At the r2SCAN level, HgNb2O6 (space group C2/m) shows an average electron effective mass of 0.97 m₀.